First-principles data

PBE predicts that an isolated sheet of HfS2 (hafnium disulfide) (εyy = +3%, other strain components zero, y in-plane and ⊥ shortest lattice vector) has an electron affinity of 5.1 eV.

r2SCAN predicts that an isolated sheet of Sn2PtSSe5 (+1.5% equibiaxial in-plane strain) (remark: doubtful) has an electron affinity of 4.8 eV.

MS2 gives an isolated sheet of SnSSe (remark: doubtful) an electron affinity of 5.2 eV.

LDA predicts that an isolated sheet of GaP (gallium phosphide) has an electron affinity of 4.2 eV.

rSCAN predicts that a sheet of In2TeSe (+2% biaxial strain in its plane) (remark: doubtful) has an electron affinity of 4.5 eV.

PBE+D3(BJ) predicts that an isolated sheet of In8Te2Se5S (εyy = +3%, other strain components zero, y in-plane and ⊥ shortest lattice vector) has an electron affinity of 4.4 eV.

PBE gives a sheet of WSeTe (remark: doubtful) an electron affinity of 4.1 eV.

PBE0@PBE gives an isolated sheet of AuAlSe2 (+1.5% equibiaxial in-plane strain) (remark: doubtful) an electron affinity of 4.1 eV.

LDA predicts that a sheet of Hf4ZrS10 has an electron affinity of 5.5 eV.

PBEsol predicts that an isolated sheet of CaHI (calcium hydride iodide) has an electron affinity of 2.7 eV.

r2SCAN predicts that an isolated sheet of GeBi2S2Te2 (+3.2% in-plane uniaxial strain perpendicular to the shortest lattice vector) (remark: doubtful) has an electron affinity of 4.9 eV.

PBE0@PBE gives a sheet of GeSb2S4 (-0.5% biaxial strain in its plane) (remark: doubtful) an electron affinity of 4.4 eV.

PBE0@PBE gives an isolated sheet of Hf3S4Se2 (-1% in-plane uniaxial strain perpendicular to the shortest lattice vector) an electron affinity of 4.4 eV.

HSE06@PBE predicts that an isolated sheet of Zn3Pb2SiCl18 has an electron affinity of 6.0 eV.

PBEsol gives an isolated sheet of TeI (tellurium monoiodide) (-0.75% equibiaxial in-plane strain) an electron affinity of 4.6 eV.

MS2 gives an isolated sheet of CrSiTe3 (chromium silicon telluride) an electron affinity of 4.5 eV.

PBEsol+D3 gives a sheet of CdI2 an electron affinity of 3.7 eV.

PBE predicts that an isolated sheet of PtSe2 (platinum diselenide) has an electron affinity of 4.4 eV.

HSE03 predicts that an isolated sheet of Bi2In2SeTe5 (remark: doubtful) has an electron affinity of 4.5 eV.

PBE predicts that an isolated sheet of WS2 (tungsten disulfide) (+0.5% equibiaxial in-plane strain) has an electron affinity of 4.0 eV.

PBE predicts that an isolated sheet of Pb2SSe (remark: doubtful) has an electron affinity of 3.0 eV.

HSEsol predicts that a sheet of MgCl2 has an electron affinity of 1.8 eV.

PBEsol gives an isolated sheet of CrFeBr6 (-1.6% equibiaxial in-plane strain) (remark: not the ground state) an electron affinity of 6.1 eV.

PBE+D4 gives an isolated sheet of Bi2Te2S (+4% equibiaxial in-plane strain) an electron affinity of 5.0 eV.

PBE+SOC predicts that an isolated sheet of GeSe2 (germanium diselenide) has an electron affinity of 4.4 eV.

PBE gives an isolated sheet of Ge3S5Se (remark: doubtful) an electron affinity of 5.7 eV.

PBE+U predicts that an isolated sheet of ZrMo2O8 (zirconium molybdate) (+0.8% in-plane uniaxial strain perpendicular to the shortest lattice vector) has an electron affinity of 5.3 eV.

BLYP gives a sheet of Zr2S2SeTe (+3% biaxial strain in its plane) (remark: doubtful) an electron affinity of 4.7 eV.

HSE06@PBE predicts that an isolated sheet of WMo3S8 (uniaxially strained by +1.5% along a shortest lattice vector) has an electron affinity of 3.9 eV.

PBEsol gives an isolated sheet of PbHgBr4 an electron affinity of 4.8 eV.

HSE06 predicts that a sheet of Zr2S3Se has an electron affinity of 5.0 eV.

r2SCAN gives an isolated sheet of Mo2SSe3 (+1% in-plane uniaxial strain perpendicular to the shortest lattice vector) (remark: doubtful) an electron affinity of 3.8 eV.